When a Ga atom (bonded to 4 O; to 5 O without the defect; 3.20 Å from the defect) at an O vacancy holding one H (charge -1; as H on metal; the missing O was bonded to 1 In, 1 Ga and 2 Zn; nearest metals Zn at 1.3 Å, Ga at 1.9 Å, Zn at 1.9 Å, In at 2.6 Å and Ga at 3.2 Å) in a-InGaZnO4 cooled at a rate of 3 × 10¹² K/s is calculated with DFT-r2SCAN (remark: not checked against measurements; a learned potential made the glass; it may ionize in a larger cell; metals trap two of the electrons, and in HSE06 such forms are almost never as stable as charge +1; without the cell's charged background, about 0.2 eV higher per unit of positive charge; with the core hole its sign may differ), the Ga 1s binding energy shift without final-state effects, relative to the Ga average in the defect-free film is -0.01 eV and the Ga 1s binding energy shift in the initial-state approximation, relative to the same atom without the defect is -0.04 eV.

When polar orthorhombic (Pca21) HfO2 with Ca on 6.25% of the cation sites and Nb on 12.5% of the cation sites (stress-free, one quasi-random Hf26Nb4Ca2O64 cell, uniform polarization reversal through the tetragonal structure) is calculated with DFT-r2SCAN (remark: the same calculation in r2SCAN+rVV10 missed its lab check; the tetragonal structure is distorted; real films switch at far lower fields), the intrinsic coercive field for forward switching, from the steepest slope of the energy path is 13.9 MV/cm and the intrinsic coercive field from the maximum slope of the switching path, backward is 14.5 MV/cm.

We ran rev-vdW-DF2 on SiH2CH3 on the Si-precovered (14.5 atoms nm⁻²), Si-terminated tetragonal WSi2(112) surface (in-plane cell area 1.24 nm²) (remark: this method missed its lab check on clean surfaces; the search may have missed a lower arrangement of the layer) and found that its energy of formation from CH4(g), SiH4(g) and H2(g) is -0.72 eV.

We ran TASK on r2SCAN+rVV10 geometries on 2H-MoSe2 (P63/mmc) substitutionally doped with iron to 6.7×10²⁰ cm⁻³ (4.17% of the molybdenum sites) (bulk, supercell with neutral dopants, fixed undoped r2SCAN+rVV10 lattice, Wyckoff site symmetry mm2, spin-orbit coupling omitted) (remark: not checked against measurements; another form is close in energy, and other methods may prefer it) and found that its theoretical E − E_VBM of the second-lowest majority-spin impurity band in the gap, band average is 0.50 eV, its theoretical onset of the second-lowest majority-spin impurity band in the band gap above the VBM is 0.42 eV, its theoretical second-lowest majority-spin in-gap impurity band, top above E_VBM is 0.57 eV, its electron occupancy of the next-to-lowest majority-spin impurity band in the gap is 0.0 %, its localisation on Fe of the next-to-lowest majority-spin impurity band in the gap is 23 % and its weight of the second-lowest majority-spin in-gap impurity band on the atoms neighboring Fe is 40 %.